the nitrogen-vacancy–hydrogen complex near the interface of Si3N4-capped polar GaN (3.9 Å into the GaN from interface 1, the Ga face, (0001), of GaN against Si3N4) was studied in r²SCAN (remark: one site in one model; the passivant doesn't stay bonded at the defect; not checked against measurements), where its hydrogen binding energy relative to the interstitial 4.9 Å inside GaN, with the Fermi level at the valence band maximum of GaN (positive if bound) equals 0.14 eV and its hydrogen binding energy (> 0 if bound) relative to the interstitial 4.9 Å within GaN, E_F at mid-gap of GaN equals 0.14 eV.